{"compound": "BaLa4O13Si3", "space_group": "P63, no. 173", "method": "r2SCAN", "valence-band separation Ev1 − Ev2 [eV]": 0.15}
{"compound": "MnRu5V2", "space_group": "I4/mmm, no. 139", "method": "r2SCAN", "N(EF) [per eV per atom]": 1.16}
{"compound": "CdCl6Rb2Zn", "space_group": "R-3, no. 148", "method": "r2SCAN+rVV10", "me* (DOS) [mₑ]": 0.30, "effective density of states for electrons at T = 300 K [cm⁻³]": 4.1e+18, "splitting between the lowest and second-lowest conduction bands [eV]": 3.71, "mh [mₑ]": 1.0, "m*_DOS,h [mₑ]": 5.2, "VB effective density of states at 300 K [cm⁻³]": 3e+20}
{"compound": "AgBi2Sc", "space_group": "P4/nmm, no. 129", "method": "r2SCAN+rVV10", "real relative permittivity (n² − k²) at 633 nm": -3.8, "imaginary permittivity ε″ at 633 nm": 24}
{"compound": "AgSn3Sr2Zn4", "space_group": "P-4m2, no. 115", "method": "r2SCAN", "real relative permittivity (n² − k²) at 633 nm": 9.0, "imaginary permittivity ε″ at 633 nm": 23}
{"compound": "Ag2Au2Mg2ScZr", "space_group": "P-4m2, no. 115", "method": "r2SCAN", "unscreened plasma frequency [eV]": 4.60, "Fermi-surface rms average of vF [×10⁵ m/s]": 4.96, "resistivity–mean free path product (ρλ) [×10⁻¹⁶ Ω m²]": 12.5, "minimum unscreened plasma frequency [eV]": 4.55, "highest plasma frequency ωp in any direction [eV]": 4.71, "product of resistivity and electron mean free path along the most favourable axis [×10⁻¹⁶ Ω m²]": 12.1}
{"compound": "Hf3Ni2Zn3", "space_group": "P-62m, no. 189", "method": "r2SCAN", "Hf 5d contribution to N(EF) in states per eV per Hf atom": 1.17, "Ni 3d contribution to N(EF) in states per eV per Ni atom": 0.42, "Zn 3d contribution to N(EF) in states per eV per Zn atom": 0.020}
{"compound": "Ba3Mg7Zn4", "space_group": "C2/m", "method": "r2SCAN", "unscreened Drude plasma energy [eV]": 2.87, "minimum unscreened plasma energy over polarizations [eV]": 2.37, "lowest plasmon energy [eV]": 10.03, "Q_LSP (−ε′/ε″) at 633 nm": 0.86, "solar absorptance of an opaque sample [%]": 31, "T_lum (film thickness 10 nm) [%]": 32}